Calculated properties

| Crystal | Symmetry | Case | Method | Remark | Result |
|---|---|---|---|---|---|
| F4 Sr1 | C2/m | p-type transport | r²SCAN + spin-orbit coupling | - | Seebeck coefficient S at T = 600 K and doping concentration 1e+18 cm⁻³ 855 μV K⁻¹; Seebeck coefficient S at T = 600 K and doping concentration 1e+19 cm⁻³ 656 μV K⁻¹; Seebeck coefficient S at T = 600 K and doping concentration 1e+20 cm⁻³ 458 μV K⁻¹; Seebeck coefficient S at T = 600 K and doping concentration 1e+21 cm⁻³ 260 μV K⁻¹ |
| B3 Be3 F4 Na1 O9 Sr3 | R3m | conduction-band electrons | r²SCAN + spin-orbit coupling | - | Seebeck coefficient S at T = 600 K and doping concentration 1e+18 cm⁻³ -503 μV K⁻¹; Seebeck coefficient S at T = 600 K and doping concentration 1e+19 cm⁻³ -307 μV K⁻¹; Seebeck coefficient S at T = 600 K and doping concentration 1e+20 cm⁻³ -131 μV K⁻¹ |
| ordered HgSn0.5Si0.5P2 | I-4 | conduction-band electrons | HSE06 + spin-orbit coupling | - | Seebeck coefficient S at T = 600 K and doping concentration 1e+18 cm⁻³ -283 μV K⁻¹; Seebeck coefficient S at T = 600 K and doping concentration 1e+19 cm⁻³ -123 μV K⁻¹; Seebeck coefficient S at T = 600 K and doping concentration 1e+20 cm⁻³ -89 μV K⁻¹ |
| Ba3 O9 Y4 | R32 | p-type transport | r²SCAN + spin-orbit coupling | - | Seebeck coefficient S at T = 600 K and doping concentration 1e+18 cm⁻³ 811 μV K⁻¹; Seebeck coefficient S at T = 600 K and doping concentration 1e+19 cm⁻³ 612 μV K⁻¹; Seebeck coefficient S at T = 600 K and doping concentration 1e+20 cm⁻³ 415 μV K⁻¹; Seebeck coefficient S at T = 600 K and doping concentration 1e+21 cm⁻³ 222 μV K⁻¹ |
| Cs2 F6 Na1 Tl1 | Fm-3m | p-type transport | HSE06 + spin-orbit coupling | The holes are so heavy that they may hop rather than move in bands, which the calculation assumes | Seebeck coefficient S at T = 600 K and doping concentration 1e+18 cm⁻³ 886 μV K⁻¹; Seebeck coefficient S at T = 600 K and doping concentration 1e+19 cm⁻³ 688 μV K⁻¹; Seebeck coefficient S at T = 600 K and doping concentration 1e+20 cm⁻³ 489 μV K⁻¹; Seebeck coefficient S at T = 600 K and doping concentration 1e+21 cm⁻³ 290 μV K⁻¹ |
| ZnGaAlTe2Se2 | P1 | holes | HSE06 + spin-orbit coupling | - | Seebeck coefficient S at T = 600 K and doping concentration 1e+18 cm⁻³ 565 μV K⁻¹; Seebeck coefficient S at T = 600 K and doping concentration 1e+19 cm⁻³ 370 μV K⁻¹; Seebeck coefficient S at T = 600 K and doping concentration 1e+20 cm⁻³ 194 μV K⁻¹; Seebeck coefficient S at T = 600 K and doping concentration 1e+21 cm⁻³ 91 μV K⁻¹ |
| Ir1 Si3 Tb1 | I4mm | conduction-band electrons | DFT-HSE06 | - | Seebeck coefficient S at T = 600 K and doping concentration 1e+18 cm⁻³ 5 μV K⁻¹; Seebeck coefficient S at T = 600 K and doping concentration 1e+19 cm⁻³ 5 μV K⁻¹; Seebeck coefficient S at T = 600 K and doping concentration 1e+20 cm⁻³ 5 μV K⁻¹; Seebeck coefficient S at T = 600 K and doping concentration 1e+21 cm⁻³ 4 μV K⁻¹ |
| Ba3Sc2F12 | P4/mbm | electrons | r²SCAN + spin-orbit coupling | The electrons are so heavy that they may hop rather than move in bands, which the calculation assumes | Seebeck coefficient S at T = 600 K and doping concentration 1e+18 cm⁻³ -807 μV K⁻¹; Seebeck coefficient S at T = 600 K and doping concentration 1e+19 cm⁻³ -609 μV K⁻¹; Seebeck coefficient S at T = 600 K and doping concentration 1e+20 cm⁻³ -410 μV K⁻¹; Seebeck coefficient S at T = 600 K and doping concentration 1e+21 cm⁻³ -214 μV K⁻¹ |
| ordered AgInSe0.5S1.5 | C2 | p-type transport | HSE06 + spin-orbit coupling | - | Seebeck coefficient S at T = 600 K and doping concentration 1e+18 cm⁻³ 627 μV K⁻¹; Seebeck coefficient S at T = 600 K and doping concentration 1e+19 cm⁻³ 431 μV K⁻¹; Seebeck coefficient S at T = 600 K and doping concentration 1e+20 cm⁻³ 251 μV K⁻¹; Seebeck coefficient S at T = 600 K and doping concentration 1e+21 cm⁻³ 117 μV K⁻¹ |
| Al4 Ba1 O7 | C2/c | p-type transport | r²SCAN + spin-orbit coupling | - | Seebeck coefficient S at T = 600 K and doping concentration 1e+18 cm⁻³ 712 μV K⁻¹; Seebeck coefficient S at T = 600 K and doping concentration 1e+19 cm⁻³ 513 μV K⁻¹; Seebeck coefficient S at T = 600 K and doping concentration 1e+20 cm⁻³ 313 μV K⁻¹; Seebeck coefficient S at T = 600 K and doping concentration 1e+21 cm⁻³ 100 μV K⁻¹ |
| ordered SrHf0.75Ti0.25O3 | P-1 | conduction-band electrons | r²SCAN + spin-orbit coupling | - | Seebeck coefficient S at T = 600 K and doping concentration 1e+18 cm⁻³ -608 μV K⁻¹; Seebeck coefficient S at T = 600 K and doping concentration 1e+19 cm⁻³ -410 μV K⁻¹; Seebeck coefficient S at T = 600 K and doping concentration 1e+20 cm⁻³ -212 μV K⁻¹; Seebeck coefficient S at T = 600 K and doping concentration 1e+21 cm⁻³ -54 μV K⁻¹ |
| O6 Pt1 Sr2 Te1 | C2/m | conduction-band electrons | r²SCAN + spin-orbit coupling | - | Seebeck coefficient S at T = 600 K and doping concentration 1e+18 cm⁻³ -758 μV K⁻¹; Seebeck coefficient S at T = 600 K and doping concentration 1e+19 cm⁻³ -560 μV K⁻¹; Seebeck coefficient S at T = 600 K and doping concentration 1e+20 cm⁻³ -362 μV K⁻¹; Seebeck coefficient S at T = 600 K and doping concentration 1e+21 cm⁻³ -169 μV K⁻¹ |